r2SCAN predicts that an O atom (bonded to 1 In, 1 Ga and 2 Zn; 2.70 Å from the defect) at an O vacancy holding one H (charge +1; as H on metal; the missing O was bonded to 1 In and 2 Zn; nearest metals Zn at 2.0 Å, In at 2.1 Å, Zn at 2.3 Å, Ga at 2.8 Å and Ga at 3.0 Å) in am-InGaZnO$_{4}$ (remark: not checked against measurements; a learned potential made the glass; without the cell's charged background, about 0.2 eV higher per unit of positive charge; with the core hole its sign may differ) has an initial-state O 1s core-level binding energy shift relative to the O average in the defect-free film of 0.40 eV and a defect-induced initial-state shift in the O 1s binding energy of the same atom of 0.18 eV.
r2SCAN predicts that an O atom (bonded to 1 In, 2 Ga and 1 Zn; 2.89 Å from the defect) at an O vacancy (charge 0; the missing O was bonded to 1 Ga and 2 Zn; nearest metals Ga at 1.6 Å, Zn at 1.7 Å, Zn at 1.8 Å, In at 3.0 Å and Ga at 3.4 Å) in amorphous oxide with a metal composition of In:Ga:Zn = 5:1:3 (remark: not checked against measurements; a learned potential made the glass; with the core hole its sign may differ) has an initial-state O 1s core-level binding energy shift relative to the O average in the defect-free film of 0.93 eV and a defect-induced initial-state shift in the O 1s binding energy of the same atom of -0.15 eV.
r2SCAN predicts that an O atom (bonded to 1 In and 3 Zn; 2.62 Å from the defect) at an O vacancy (charge 0; the missing O was bonded to 2 In and 2 Zn; nearest metals Zn at 1.7 Å, In at 1.8 Å, In at 2.5 Å, Zn at 2.6 Å and Zn at 3.5 Å) in amorphous In-Ga-Zn oxide (In:Ga:Zn = 1:1:2) (remark: not checked against measurements; a learned potential made the glass; with the core hole its sign may differ) has an initial-state O 1s core-level binding energy shift relative to the O average in the defect-free film of 0.61 eV and a defect-induced initial-state shift in the O 1s binding energy of the same atom of 0.16 eV.
r2SCAN predicts that an O atom (bonded to 3 In; 2.85 Å from the defect) at interstitial H (charge +1; as a hydroxyl; nearest metals Ga at 2.4 Å, In at 2.5 Å, Ga at 2.5 Å, In at 2.5 Å and In at 2.6 Å) in a-In-Ga-O (cation ratio In:Ga = 3:1) (remark: not checked against measurements; a learned potential made the glass; the structure isn't a minimum in HSE06; without the cell's charged background, about 0.2 eV higher per unit of positive charge; with the core hole its sign may differ) has an initial-state O 1s core-level binding energy shift relative to the O average in the defect-free film of -0.29 eV and a defect-induced initial-state shift in the O 1s binding energy of the same atom of 0.12 eV.
r2SCAN gives an O atom (neighbours In at 2.02 Å (which has 5 O), In at 2.19 Å (6 O), In at 2.20 Å (7 O); 2.93 Å from the defect) at an O vacancy (charge +2; the missing O was bonded to 1 In and 3 Zn; nearest metals Zn at 1.8 Å, Zn at 2.4 Å, Zn at 2.5 Å, Zn at 2.9 Å and In at 3.2 Å) in amorphous oxide with a metal composition of In:Ga:Zn = 5:1:6 (remark: not checked against measurements; a learned potential made the glass; without the cell's charged background, about 0.2 eV higher per unit of positive charge; with the core hole its sign may differ) an initial-state O 1s core-level binding energy shift relative to the O average in the defect-free film of -0.71 eV and a defect-induced initial-state shift in the O 1s binding energy of the same atom of -0.74 eV.
r2SCAN predicts that an O atom (bonded to 1 In and 2 Ga; to 1 In and 3 Ga without the defect; 3.58 Å from the defect) at interstitial H (charge -1; as a hydroxyl; nearest metals In at 2.6 Å, Ga at 2.6 Å, In at 2.6 Å, Ga at 2.9 Å and Ga at 3.3 Å) in amorphous oxide with a metal composition of In:Ga:Zn = 1:2:1 (remark: not checked against measurements; a learned potential made the glass; metals trap two of the electrons, and in HSE06 such forms are almost never as stable as charge +1; includes a lasting rearrangement of the glass; without the cell's charged background, about 0.2 eV higher per unit of positive charge; with the core hole its sign may differ) has an initial-state O 1s core-level binding energy shift relative to the O average in the defect-free film of -0.27 eV and a defect-induced initial-state shift in the O 1s binding energy of the same atom of -0.04 eV.
r2SCAN predicts that an O atom (bonded to 2 In and 1 Ga; 1.87 Å from the defect) at interstitial H (charge -1; as a hydroxyl; nearest metals Ga at 2.6 Å, In at 2.6 Å, Ga at 2.6 Å, In at 2.7 Å and Ga at 3.1 Å) in amorphous In-Ga-Zn oxide (In:Ga:Zn = 2:2:1) (remark: not checked against measurements; a learned potential made the glass; it may ionize in a larger cell; metals trap two of the electrons, and in HSE06 such forms are almost never as stable as charge +1; without the cell's charged background, about 0.2 eV higher per unit of positive charge; with the core hole its sign may differ) has an initial-state O 1s core-level binding energy shift relative to the O average in the defect-free film of 0.60 eV and a defect-induced initial-state shift in the O 1s binding energy of the same atom of 0.83 eV.
r2SCAN predicts that an O atom (bonded to 1 In and 2 Ga; 2.80 Å from the defect) at interstitial H (charge -1; as H on metal; nearest metals In at 1.8 Å, Ga at 2.3 Å, Ga at 2.7 Å, Zn at 2.8 Å and Zn at 3.0 Å) in amorphous In-Ga-Zn oxide (In:Ga:Zn = 4:2:3) (remark: not checked against measurements; a learned potential made the glass; usually not the lowest form at this charge; without the cell's charged background, about 0.2 eV higher per unit of positive charge; with the core hole its sign may differ) has an initial-state O 1s core-level binding energy shift relative to the O average in the defect-free film of 0.55 eV and a defect-induced initial-state shift in the O 1s binding energy of the same atom of -0.07 eV.